Simulation summary

| Formula | Symmetry | Case | Functional | Ionization energy [eV] |
|---|---|---|---|---|
| Na2TlPS4 | I-42m | (100) surface, 10.6 Å film | r2SCAN | 5.78 |
| BeCN2 | - | film, in (100) orientation,, thickness: approx. 9 Å, indexing: ordered cell, substitution: Si for outermost C | WC | 4.92 |
| monoclinic Ga3Al3Sb2PAs3 | Cm, No. 8 | (010) slab, 6.1-Å-thick slab | PBEsol+D3 | 5.12 |
| monoclinic K5H3F2 | C2/m, No. 12 | (010) slab, 7.7-Å-thick slab | HSE06 | 4.07 |